DFT results

B2 P3 Sc1 (Cmcm, no. 63) / rev-vdW-DF2 / formation energy from the elements -0.25 eV/atom